Simulation summary

## Hf<sub>3</sub>S<sub>3</sub>Se<sub>2</sub>Te in No. 156, +0.75% (0001) biaxial strain
DFT (LDA) results
theoretical band gap: 0.0 eV

## MgSc<sub>2</sub>CSn in No. 123
DFT (LDA) results
theoretical band gap: 0.0 eV

## LaCl<sub>2</sub>I in No. 166
r2SCAN+D3(BJ) results
theoretical band gap: 2.7 eV

## Hf<sub>3</sub>ZrO<sub>8</sub> in No. 115, -2.25% (100) biaxial strain, out-of-plane dimension fixed
TM results
theoretical band gap: 4.4 eV

## Be<sub>2</sub>Cl<sub>3</sub>I in No. 8
HSE06+D3 results
theoretical band gap: 6.6 eV

## Mg<sub>2</sub>GaBiO<sub>6</sub> in No. 146, -4.5% (10-10) biaxial strain, out-of-plane dimension fixed
DFT-r2SCAN results
theoretical band gap: 2.3 eV

## PtAg2Cu in Cmmm
HISS results
theoretical band gap: 0.0 eV

## PtCl3I in C2/m, -2.4% biaxial strain in the (001) plane
LC-ωPBE+SOC results
theoretical band gap: 5.8 eV

## Pb<sub>5</sub>SnS<sub>5</sub>Se in No. 156, +1.2% (0001) biaxial strain
DFT-HSE06 results
theoretical band gap: 0.6 eV

## Gd<sub>3</sub>YIr<sub>6</sub>Ga<sub>2</sub> in No. 160
DFT-HSE06 results
theoretical band gap: 0.0 eV

## Sc<sub>2</sub>TiZnN in No. 123
DFT (LDA) results
theoretical band gap: 0.0 eV

## ScNi<sub>3</sub>B<sub>2</sub> in No. 191
optB88-vdW results
theoretical band gap: 0.0 eV

## ScTi5 in P-62m, on the lattice of ScHf5
DFT-r2SCAN results
theoretical band gap: 0.0 eV

## ScKS<sub>2</sub> in No. 166
WC results
theoretical band gap: 1.7 eV

## LiZrRuAs in No. 216, cell parameters taken from LiZrRuSb
DFT-HSE06 results
theoretical band gap: 0.7 eV

## TiCoGe in P-62m
BEEF-vdW results
theoretical band gap: 0.0 eV

## Ca<sub>3</sub>ZnO<sub>4</sub> in No. 6
DD-r2SCANH results
theoretical band gap: 4.5 eV

## NiAs-type ScTe, +1% (11-20) biaxial strain
HISS results
theoretical band gap: 0.0 eV

## Pb<sub>2</sub>Sn<sub>2</sub>SSe<sub>3</sub> in No. 25, +1.5% strain along [010], no Poisson relaxation
DFT (LDA) results
theoretical band gap: 0.0 eV

## Si6C3Sn2Ge in Fmm2
sX-LDA results
theoretical band gap: 0.0 eV

## CaPtAs2O8 in C2/m, -1% biaxial strain in the (001) plane
DFT-PBEsol results
theoretical band gap: 1.5 eV

## AgInSn in No. 46
r2SCAN-L results
theoretical band gap: 0.0 eV

## Ag<sub>4</sub>SrPbO<sub>4</sub> in No. 5
DFT-HSE06 results
theoretical band gap: 2.8 eV

## CaMgZn2Al2 in P-3m1, on the lattice of BaMgZn2Al2
DFT-PBEsol results
theoretical band gap: 0.0 eV

## CuAl<sub>2</sub> in No. 10
DFT-HSE06 results
theoretical band gap: 0.0 eV
experiment: CuAl2 (CuAl2 type, I4/mcm): band gap 0 eV (a metal, no gap)

## anatase-type SnO<sub>2</sub>
r2SCAN+D3(BJ)-ATM results
theoretical band gap: 2.4 eV
experiment: SnO2 (tetragonal, P42/mnm): band gap 3.6 eV

## Ru2RhAl3 in Cmmm
DFT (LDA) results
theoretical band gap: 0.0 eV

## Cd2Zn5Se7 in R3m, on the lattice of Cd2Zn5S7
DFT-r2SCAN results
theoretical band gap: 1.7 eV

## Ir<sub>2</sub>Rh<sub>2</sub>Cu in No. 8
DFT (LDA) results
theoretical band gap: 0.0 eV

## Au<sub>3</sub>TaSSe<sub>3</sub> in No. 160, cell parameters taken from Ag<sub>3</sub>TaSSe<sub>3</sub>
DFT-PBEsol results
theoretical band gap: 0.3 eV

## ScGaAl2N4 in P3m1
DFT-HSE06 results
theoretical band gap: 4.1 eV

## NiAlP in No. 216
HISS results
theoretical band gap: 0.0 eV